Simulation summary

We ran HSEsol on SrMg2F6 [P-31m] and found that its calculated minimum direct energy gap is 9.296 eV.